First-principles data

Formula & Symmetry & System & Theory & Result \\
\hline
AlHgInO4 & R3m & (11-20) face, 8.4 Å film & MACE-MPA-0 (machine-learned potential) & surface energy σ 0.60 J m⁻² \\
BaO4SrTi & I4mm & neutral oxygen monovacancy (V_O) (site 1 of 3), 35-atom cell & PBEsol & avg. 1NN radial relaxation around the defect (+ outward, − inward) 0.192 Å; maximum change in position of a host atom 0.192 Å \\